First-principles data

crystal & system & theory & remark & stable charge across the gap of amorphous InGaZnO4 [e] \\
\hline
an O vacancy with added F near the interface of amorphous SiO2 on amorphous InGaZnO4 & 0.3 Å into the amorphous SiO2 from interface 1 & HSE06 & one site in one model; shallow levels aren't counted & 1 \\